Computed values

* Pd5Cu2 in C2/c, no. 15: r2SCAN meta-GGA density of states at the Fermi level 1.04 per eV per atom
* Ca2Pt2In in C2/c, no. 15: r2SCAN meta-GGA density of states at the Fermi level 0.32 per eV per atom
* LaPt2Ga2 in I4/mmm, no. 139: r2SCAN meta-GGA density of states at the Fermi level 0.61 per eV per atom
* LaNiCu11 in C2/m: r2SCAN meta-GGA density of states at the Fermi level 0.36 per eV per atom
* BaLa4Se5 in C2/m, no. 12: r²SCAN+rVV10 density of states at the Fermi level 0.53 per eV per atom
* Ag2InSe2S in Cc, no. 9: r²SCAN+rVV10 density of states at the Fermi level 0.53 per eV per atom
* Cs5PtAu2 in Pbam: r2SCAN meta-GGA density of states at the Fermi level 0.60 per eV per atom
* ordered Sc3Se0.5S1.5 in P2_1/m, no. 11: r2SCAN meta-GGA density of states at the Fermi level 0.47 per eV per atom
* Zr2Rh in Cmcm, no. 63: r2SCAN meta-GGA density of states at the Fermi level 0.77 per eV per atom
* LaAu2Sn2 in P2_1/m, no. 11: r2SCAN meta-GGA density of states at the Fermi level 0.37 per eV per atom
* AgV4S8 in Pm, no. 6: r²SCAN+rVV10 density of states at the Fermi level 0.16 per eV per atom
* Sc4SbP2 in Cmcm, no. 63: r2SCAN meta-GGA density of states at the Fermi level 0.61 per eV per atom
* In8Ga3Bi2 in C2/m, no. 12: r2SCAN meta-GGA density of states at the Fermi level 0.42 per eV per atom
* ScCoCuIn in F-43m, no. 216: r2SCAN meta-GGA density of states at the Fermi level 0.43 per eV per atom
* NbVPt4 in Pmmm, no. 47: r2SCAN meta-GGA density of states at the Fermi level 0.49 per eV per atom
* Ag7Zn in Fm-3m, no. 225: r2SCAN meta-GGA density of states at the Fermi level 0.29 per eV per atom
* Ba2MgAu3Sn4 in P-4m2: r2SCAN meta-GGA density of states at the Fermi level 0.35 per eV per atom
* NdMn2Si2 in I4/mmm, no. 139: r2SCAN meta-GGA density of states at the Fermi level 0.63 per eV per atom
* orthorhombic Fe7C3 in Pnma, no. 62: r2SCAN meta-GGA density of states at the Fermi level 0.46 per eV per atom
* Ba3Ni2Ga9 in Immm, no. 71: r2SCAN meta-GGA density of states at the Fermi level 0.39 per eV per atom
* CoMn2Te4 in C2/m, no. 12: r2SCAN meta-GGA density of states at the Fermi level 0.37 per eV per atom
* BiMnSn2Se5 in Cmc21: r²SCAN+rVV10 density of states at the Fermi level 0.33 per eV per atom
* SrRh2Al3 in Cmcm: r2SCAN meta-GGA density of states at the Fermi level 0.36 per eV per atom
* Al3C in R-3m, no. 166: r2SCAN meta-GGA density of states at the Fermi level 0.25 per eV per atom
* Yb2OsB6 in Pbam, no. 55: r2SCAN meta-GGA density of states at the Fermi level 0.78 per eV per atom
* CaLa3Si8 in P-4m2, no. 115: r2SCAN meta-GGA density of states at the Fermi level 0.38 per eV per atom
* Mg3Pd2Sn3 in Cmcm, no. 63: r2SCAN meta-GGA density of states at the Fermi level 0.43 per eV per atom
* Nb3W2Mo in Imma, no. 74: r2SCAN meta-GGA density of states at the Fermi level 0.56 per eV per atom
* ZrPd8Al2 in Immm, no. 71: r2SCAN meta-GGA density of states at the Fermi level 0.35 per eV per atom
* Mg3Pd5 in Cmmm, no. 65: r2SCAN meta-GGA density of states at the Fermi level 0.29 per eV per atom
* Cs3Pb4F12 in Im-3m: r2SCAN meta-GGA density of states at the Fermi level 0.15 per eV per atom
* LaIrSiP in P4/nmm, no. 129: r2SCAN meta-GGA density of states at the Fermi level 0.34 per eV per atom